Calculated properties

formula	space group	functional	enthalpy of formation [eV/atom]
Zr2Nb2MoN6	Cmcm	r2SCAN	-1.48
Mg3NiO4	Pm-3m	r2SCAN+U+rVV10	-2.61
Ta4CN3	#164	PBEsol	-1.14
BaB2C8	#15	HSE06	-0.17